DFT results

We ran the study of a defect (r2SCAN+rVV10, against HSE06's band edges) on Bi-site Pb (Pb_Bi) in Bi7K3Se12 (#147) and found that its defect formation enthalpy at mid-gap E_F under the growth conditions most favourable to the defect is 0.31 eV.